DFT results

At the GW (G₀W₀@PBE) level, AlBP2 [P3m1] shows a theoretical E_gap of 1.23 eV.